Calculated properties

Q: What does HSE06 give for a Ti dopant on a Ge site in GeSi3 in P-4m2 (an ordered alloy, with the pure elements as reservoirs) (remark: a hybrid suits this metal reservoir poorly; not checked against measurements)?
A: The formation energy ΔEf with the Fermi level at the center of the bandgap is 2.28 eV, the energetically most favorable charge state, Fermi level halfway between VBM and CBM is 0.00 e and the E_form at the VBM (q = 0) is 2.28 eV.

Task: estimate the transition-state theory on r2SCAN+rVV10 result for the reaction O-H* + Si2Cl6 → O-Si(SiCl3)Cl2* + HCl (first ligand exchange; SiCl3 = trichlorosilyl) on amorphous SiO2 with a surface OH concentration of 4.1 per nm² (1.45 nm² cell) (remark: this method missed its lab check on barriers; one patch of a glass that a learned potential made).
Answer: log10 k (s⁻¹) for barrier crossing from the adsorbed state, 300 °C 4.1 and log10 k (s⁻¹) for barrier crossing from the adsorbed state, 400 °C 5.2

Q: What does r2SCAN on PBEsol geometries give for randomly distributed Si vacancies in zirconium disilicide in Cmcm (11.8 per 100 lattice sites, or 18% of the Si sites)?
A: The electronic density of states at the Fermi energy, N(EF) is 0.40 states/(eV atom).

Q: What does B2GP-PLYP-D3(BJ)//ωB97X-D3(BJ) give for the gas-phase dissociative electron attachment e⁻ + SeMe(iPr) → SeMe + iPr⁻ (remark: not checked against measurements)?
A: The thermochemical threshold Eth(0 K) is 2.81 eV.

Q: What does transition-state theory on r2SCAN+rVV10 give for the reaction RuO4 → RuO4* (between the inhibitors) at a full inhibitor layer of butanal (bound by butanal → C4H7O* + ½ H2; 3.8 per nm²) on Ru (0001), bare (1.57 nm² cell, gas at 10 Pa) (remark: not checked against measurements; from a constrained structure, not a true saddle; the adsorbed precursor is ionized, so this holds only at about one per cell; the inhibitors move aside, over an unknown barrier; the top may be a constrained point on the way into the layer; with estimated vibrations)?
A: The log10 of the attempt frequency for reaction from the adsorbed state in s⁻¹ at 250 °C is 12.1 and the decadic logarithm of the rate coefficient in s⁻¹ for reaction out of the adsorbed state at 250 °C is 6.8.

Task: estimate the RPBE//rev-vdW-DF2 result for the reaction CH2CCCHCHC* → CHCCCHCHC* + H* on Rh(211) (remark: not checked against measurements).
Answer: ΔE_rxn (species adsorbed separately) -0.15 eV

Task: estimate the r²SCAN result for TiRh3 in Pm-3m (remark: not checked against measurements).
Answer: electron-phonon coupling constant λ 0.424, transport EPC constant λtr 0.438 and Allen-Dynes logarithmic average phonon frequency 20.5 meV

Task: estimate the HSE06 on r2SCAN geometries result for an In atom (neighbours O at 2.05, 2.06, 2.11, 2.19 and 2.27 Å; nearest metal Ga at 3.24 Å; 4.85 Å from the defect) at an O vacancy holding two H (charge +1; as H2; the missing O was bonded to 1 In and 2 Ga; nearest metals Ga at 1.9 Å, Ga at 2.2 Å, In at 2.4 Å, Ga at 3.3 Å and Ga at 3.6 Å) in amorphous In-Ga oxide (In:Ga = 1:5) (remark: not checked against measurements; a learned potential made the glass; this method's Ga and In couplings were 30 to 70% too small in two measured radicals; the isotropic part lacks core polarization; this form is never the stable one in HSE06).
Answer: isotropic hyperfine constant A_iso of ¹¹⁵In 132 MHz, smallest-magnitude principal value of the ¹¹⁵In hyperfine tensor 130 MHz, intermediate-magnitude principal value of the ¹¹⁵In hyperfine tensor 130 MHz and largest-magnitude eigenvalue of the In-115 hyperfine matrix 136 MHz

Task: estimate the PBEsol on r2SCAN geometries result for Si migration by the interstitial mechanism in ZrN in Fm-3m (remark: not checked against measurements; a lower path may be missing).
Answer: 3D migration barrier 2.80 eV, E_sol of Si at the highest saddle point (μ_Si = E_bulk) 9.98 eV and direct interstitial hopping barrier (no intermediate substitutional configuration) 1.49 eV

Task: estimate the r²SCAN result for a hydroxyl's H at interstitial H (charge -1; with two electrons trapped on metals) in amorphous 4:1:1 indium-gallium-zinc oxide (remark: such values missed their lab check, which had only other elements; a learned potential made the glass; some sites may ionize in a larger cell; some sites aren't minima in HSE06; some sites include a lasting rearrangement of the glass; most sites are probably less stable than at charge +1).
Answer: mean magnitude of the ²H quadrupolar coupling constant C_Q over 16 sites 0.239 MHz, min. absolute ²H QCC (C_Q, 16 sites) 0.151 MHz, ²H C_Q magnitude (max. of 16 sites) 0.295 MHz, ²H C_Q magnitude std. dev. (1σ, 16 sites) 0.045 MHz, size of the quadrupole coupling C_Q of ²H (mean over the 3 sites where its O is bonded to 2 In) 0.226 MHz and mean magnitude of the ²H quadrupolar coupling constant C_Q over the 3 sites whose O is bonded to 2 In and 1 Zn 0.202 MHz

Task: estimate the ωB97M-V without VV10//ωB97X-D3(BJ) result for gaseous NtBu (name: tert-butylnitrene).
Answer: μ 2.20 D

Task: estimate the DD-PBE0 result for the self-trapped-hole peroxide state (q = +2) in a-In-Ga-Zn-O with In:Ga:Zn = 3:1:1 (on atoms within a few Å of an O site at the top of the valence band, originally bonded to Ga at 1.83 Å, Zn at 2.03 Å, In at 2.10 Å) (remark: a learned potential made the glass; not checked against measurements, and a related check on crystals missed; one site in one model).
Answer: E_CBM - E(+2/0) 1.86 eV and E(+2/0) - E_VBM 1.14 eV

Q: What does rev-vdW-DF2 give for GaMe3 adsorbed on bare Pt(111) (coverage 0.94 per nm², reacted: split into GaCH3 (on Pt) and 2 × CH3 (on Pt), 2 Ga-C bonds opened) (remark: the same calculation in r2SCAN+rVV10 missed its lab check)?
A: The adsorption energy of the reacted state relative to the gas-phase molecule (negative if exothermic) is -3.40 eV.

Task: estimate the HSE06 on r2SCAN geometries result for an O atom (bonded to 1 In and 2 Ga; 2.62 Å from the defect) at an O vacancy (charge +2; the missing O was bonded to 1 In and 2 Ga; nearest metals Ga at 2.1 Å, Ga at 2.3 Å, Ga at 2.5 Å, In at 2.9 Å and Ga at 2.9 Å) in amorphous 1:4:1 indium-gallium-zinc oxide (remark: such values missed their lab check; a learned potential made the glass).
Answer: NQCC C_Q for ¹⁷O 5.16 MHz

Task: estimate the RPBE-D3//r2SCAN+rVV10 result for SiMe3Cl adsorbed on fluorinated monoclinic HfO2(-111), with 18.3 F per nm² (coverage 0.76 per nm², intact) (remark: not checked against measurements; the surface is metastable, as it has a lower form; a bond of the surface opens).
Answer: electronic adsorption energy ΔE_ads, exothermic negative -0.98 eV

Task: estimate the PBE0-D3(BJ)//ωB97X-D3(BJ) result for BF3 + AlCl3 → BClF2 + AlCl2F (gas-phase ligand exchange) (remark: not checked against measurements).
Answer: 298 K reaction enthalpy 42.7 kJ/mol

Q: What does r2SCAN with semicore states give for a Ga atom (bonded to 4 O at 1.82 to 1.89 Å) in amorphous In-Ga-O with In:Ga = 1:2 (defect-free, quenched sample 1) (remark: such values missed their lab check; a learned potential made the glass; the sign means little, as η is near 1)?
A: The NQCC C_Q for Ga-71 is 18.9 MHz.

Task: estimate the PBEsol on rescaled r2SCAN geometries result for S trapped at a vacancy of Si in NiSi in Pnma (S next to 6 Ni and 2 Si, including the vacancy's formation, S taken from H2S with release of H2, removed Si referred to the pure element) (remark: not checked against measurements).
Answer: E_sol (no ZPE) 1.28 eV and E_sol incl. r2SCAN ZPE 1.19 eV

Q: What does r2SCAN + Landauer transport give for substitutional Cu on Al sites at the Σ3 (112)[1-10] STGB in CsCl-structured NiAl (4.98 solute atoms per nm²) (remark: this method missed its lab check on pure metals' clean boundaries; may not be converged)?
A: The solute contribution to the specific grain boundary resistance is 0.124 fΩ m², the areal resistance is 0.415 fΩ m², the mean electron reflection probability is 30.3 % and the Landauer conductance per unit cross-sectional area is 0.7299 ×10¹⁵ S/m².

Q: What does r2SCAN+rVV10 give for wurtzite AlN with In on 8.33% of the cation sites ((0001) film at +2% biaxial strain, one quasi-random Al44In4N48 cell) (remark: not checked against measurements)?
A: The a-axis lattice parameter is 3.201 Å and the unit-cell edge c is 4.975 Å.

Task: estimate the ωB97M(2)//PBE0-D3(BJ) result for the gas-phase reaction Al(N(CH3)2)Cl2 → AlHCl2 + CH3NCH2 (remark: the same calculation in ωB97M-V missed its lab check on main-group barriers; the saddle lies below the separated products).
Answer: activation enthalpy ΔH‡ at 298 K, one step 168.8 kJ/mol

Q: What does transition-state theory on r2SCAN+rVV10 give for the reaction SiH4(g) → SiH3* + H* (dissociative adsorption) at the two atoms of one dimer (bare Si and bare Si) on clean (001)-oriented Si0.5Ge0.5 surface with a 2×1 surface unit cell (2.46 nm² cell) (remark: this method missed its lab check on barriers; one random arrangement of the alloy)?
A: The log10 k (s⁻¹) for barrier crossing from the adsorbed state, 800 °C is 10.4 and the log10 k (s⁻¹) for barrier crossing from the adsorbed state, 1000 °C is 10.7.

Task: estimate the r2SCAN+rVV10 result for the reaction [C5H7O2]* + RuCp2 → C5H5* + [C5H7O2]Ru(C5H5) (RuCp2 = bis(cyclopentadienyl)ruthenium) at a full inhibitor layer of acetylacetone (enol) (bound by Hacac + NH2* → C5H7O2* + NH3; 3.4 per nm²), less one molecule per cell, on a-Si3N4 slab terminated by NH2 (4.3 nm⁻²) and NH (4.3 nm⁻²) (1.16 nm² cell) (remark: not checked against measurements; from a constrained structure, not a true saddle; its edge-sharing tetrahedra may be unusually reactive; one patch of a glass that a learned potential made; the slab has a lower form).
Answer: energy of the transition state with respect to the separated reactants 5.05 eV and Ea from the adsorbed state 5.79 eV

Q: What does RPBE//rev-vdW-DF2 give for CHOH adsorbed on Mo(110) precovered with 8.9 Cl per nm² (1.12 nm² cell) (remark: the same calculation in rev-vdW-DF2 missed its lab check on clean surfaces)?
A: The ΔEf (vs. CH4(g), H2O(g), H2(g)) is 3.34 eV.